- α-AlF3(11-20), reaction Al* + 3 F* + CO(g) → Al vacancy + AlF3(CO)(g) at a top Al atom (originally bonded to 5 F), 1.39 nm² cell: RPBE//r2SCAN+rVV10 (remark: not checked against measurements) overall ΔE per removed atom 1.73 eV